Q: What does r²SCAN+rVV10 on r²SCAN geometries give for the recoil ejection of HfBr from the surface of amorphous HfO2 (6.7 OH per nm²) after substitution of Br for OH at 1.7 per nm² (recoil group: whole HfBr, direction: outward normal, Hf-O bonds to surface: 5, depth of group's Hf below highest atom: 2.58 Å, cell: 1.19 nm², temperature: 0 K) (remark: not checked against measurements; a learned potential made the glass)?
A: The rigid separation energy of neutral HfBr from the surface (no atoms relaxed) is 20.45 eV.